formula & space group & system & method & remark & result & experimental value \\
\hline
ordered InP$_{0.4}$As$_{0.4}$Sb$_{0.2}$ & Imm2 & - & GFN1-xTB (tight binding) & - & min. optical phonon freq. at Γ (imag. as negative) -25.86 cm-1 & - \\
Mg$_{3}$Sb$_{2}$P$_{4}$ & P$\bar{4}$3m & (001) in-plane biaxial strain of +1.2% & DFT (PBEsol) & - & min. optical phonon freq. at Γ (imag. as negative) 86.61 cm-1 & - \\
ordered Zr$_{0.5}$Ti$_{0.5}$SSe & P3m1 & biaxially strained by -3% in the (0001) plane, cell otherwise fixed & PBE+D3(BJ) & - & min. optical phonon freq. at Γ (imag. as negative) 41.99 cm-1 & - \\
MoSSe & P$\bar{6}$m2 & (0001) in-plane biaxial strain of -1.6% & PBE+D3(BJ) & - & min. optical phonon freq. at Γ (imag. as negative) 35.62 cm-1 & - \\
CuS (copper(II) sulfide) & P4$_{2}$/mmc & under 10 GPa pressure & PET-MAD-S 1.6 (machine-learned potential) & - & min. optical phonon freq. at Γ (imag. as negative) 124.6 cm-1 & - \\
SnGeSi2O8 & P3m1 & - & PET-OMat-S (machine-learned potential) & - & min. optical phonon freq. at Γ (imag. as negative) -168.2 cm-1 & - \\
TaW$_{7}$ intermetallic & P2/m & - & PET-OMat-S (machine-learned potential) & - & min. optical phonon freq. at Γ (imag. as negative) 94.99 cm-1 & - \\
hcp indium & P6$_{3}$/mmc & - & DFT (LDA) & - & min. optical phonon freq. at Γ (imag. as negative) 18.95 cm-1 & - \\
CaSO$_{4}$ (calcium sulfate) & F$\bar{4}$3m & uniaxially strained by -2% along [111] & DFT (PBE) & - & min. optical phonon freq. at Γ (imag. as negative) -40.21 cm-1; mean electronic dielectric constant ε$_{∞}$ 1.836; long-wavelength index of refraction (isotropic average) 1.355; birefringence Δn (n$_{e}$ − n$_{o}$) -0.003 & unstrained CaSO4 (anhydrite, Cmcm): electronic permittivity = 2.5 (polycrystal, at optical frequencies), size of the birefringence = 0.044 (at 589 nm, gamma minus alpha); unstrained CaSO4 (phase not stated): refractive index = 1.57 (single crystal, visible light, dry salt) \\
WPCl & - & 2D form & DFT (PBE) & - & min. optical phonon freq. at Γ (imag. as negative) 199.4 cm-1 & - \\
barium titanium niobium oxide (Ba$_{2}$TiNbO$_{6}$) & P4/mmm & - & MACE-MPA-0 (machine-learned potential) & - & min. optical phonon freq. at Γ (imag. as negative) -98.79 cm-1 & - \\
GeSi$_{2}$ & P3m1 & biaxially strained by -2.4% in the (11$\bar{2}$0) plane, cell otherwise fixed & GFN1-xTB (tight binding) & - & min. optical phonon freq. at Γ (imag. as negative) 56.54 cm-1 & - \\
aluminum gallium nitride (AlGa$_{5}$N$_{6}$) & P$\bar{6}$m2 & - & PET-OMat-S+D3(BJ) (machine-learned potential) & - & min. optical phonon freq. at Γ (imag. as negative) -36.36 cm-1 & - \\
ordered In$_{0.75}$Ga$_{0.25}$P & Cmmm & - & MACE-MPA-0 (machine-learned potential) & - & min. optical phonon freq. at Γ (imag. as negative) 42.99 cm-1 & - \\
ordered In$_{0.25}$Ga$_{0.25}$Al$_{0.5}$Sb & Pmm2 & under 1 GPa pressure & PET-OMAD-S (machine-learned potential) & - & min. optical phonon freq. at Γ (imag. as negative) 41.24 cm-1 & - \\
TiO2-II & Pbcn & -1% uniaxial strain along [001] & rigid-ion Morse (force field) & - & min. optical phonon freq. at Γ (imag. as negative) 219.0 cm-1 & - \\
GeSe (germanium selenide) & - & 2D form, -2% in-plane biaxial strain & DFT (PBE) & - & min. optical phonon freq. at Γ (imag. as negative) 73.72 cm-1 & - \\
vacancy-ordered double perovskite cesium hexachlorostannate & - & - & rVV10 & - & min. optical phonon freq. at Γ (imag. as negative) 54.45 cm-1 & - \\
Fe$_{2}$MnPd$_{3}$Ni$_{2}$ intermetallic & Amm2 & - & PET-OMat-S (machine-learned potential) & not the ground state & min. optical phonon freq. at Γ (imag. as negative) 84.80 cm-1 & - \\
Si7C3 & R3m & - & BLYP & - & min. optical phonon freq. at Γ (imag. as negative) 103.6 cm-1 & - \\
MgPbSSe & P3m1 & - & DFT (PBEsol) & - & min. optical phonon freq. at Γ (imag. as negative) 27.98 cm-1; mean electronic dielectric constant ε$_{∞}$ 6.303 & - \\
CdI2-type palladium ditelluride & - & - & MACE-MPA-0 (machine-learned potential) & - & min. optical phonon freq. at Γ (imag. as negative) 63.94 cm-1 & - \\
lithium aluminum cobalt selenide (LiAlCo$_{4}$Se$_{8}$) & F$\bar{4}$3m & - & PET-OMat-S (machine-learned potential) & - & min. optical phonon freq. at Γ (imag. as negative) 98.03 cm-1 & - \\
ordered Mg$_{0.5}$Zn$_{0.5}$O & P3m1 & - & DFT (PBE) & - & min. optical phonon freq. at Γ (imag. as negative) 129.8 cm-1; mean electronic dielectric constant ε$_{∞}$ 3.765 & - \\
InGaAlP3 & Imm2 & +2% biaxial strain in the (001) plane & DFT (PBEsol) & - & min. optical phonon freq. at Γ (imag. as negative) 75.98 cm-1; mean electronic dielectric constant ε$_{∞}$ 10.18; long-wavelength index of refraction (isotropic average) 3.191 & - \\
La$_{2}$Si$_{2}$O$_{7}$ (lanthanum disilicate) & Fd$\bar{3}$m & uniaxially strained by -0.8% along [001] & MACE-MPA-0+D3(BJ) (machine-learned potential) & - & min. optical phonon freq. at Γ (imag. as negative) 52.43 cm-1 & - \\
ordered Zr$_{0.5}$Ti$_{0.5}$N & P$\bar{6}$m2 & biaxially strained by +1.5% in the (0001) plane, cell otherwise fixed & PET-OMAD-S (machine-learned potential) & - & min. optical phonon freq. at Γ (imag. as negative) 188.4 cm-1 & - \\
beta-sodium disulfide & - & - & DFT (PBEsol) & - & min. optical phonon freq. at Γ (imag. as negative) 64.67 cm-1 & - \\
RuSi2 & Fm-3m & - & optB88-vdW & - & min. optical phonon freq. at Γ (imag. as negative) 222.2 cm-1 & - \\
wurtzite ZnSe & P63mc & +1.5% biaxial strain in the (0001) plane & DFT (PBEsol) & - & min. optical phonon freq. at Γ (imag. as negative) 50.93 cm-1 & - \\
MnB2 & P6/mmm & -2.4% biaxial strain in the (11-20) plane & MACE-MPA-0 (machine-learned potential) & not the ground state & min. optical phonon freq. at Γ (imag. as negative) 388.7 cm-1 & - \\
Si3H & P-3m1 & +1% biaxial strain in the (0001) plane & rev-vdW-DF2 & - & min. optical phonon freq. at Γ (imag. as negative) 76.13 cm-1 & - \\